With rigid-ion Morse (force field), we obtain for LiNbO3-type zinc metastannate (R3c, no. 161) (ε = +3.6% along [1-100], all other strain components zero) an energy relative to the unstrained cell of 12.88 meV/atom and a uniaxial stress, positive in tension of 10.01 GPa.